DFT results

| Formula | Symmetry | Method | Remark | Enthalpy of mixing ΔH_mix from the P4̄m2 end members InGaAs₂ and InGaP₂ [meV atom⁻¹] |
|---|---|---|---|---|
| ordered In₀.₅Ga₀.₅As₀.₅P₀.₅ | I2₁2₁2₁, No. 24 | HSE06 | doubtful: it includes the strain energy of another functional's geometry | 3.249 |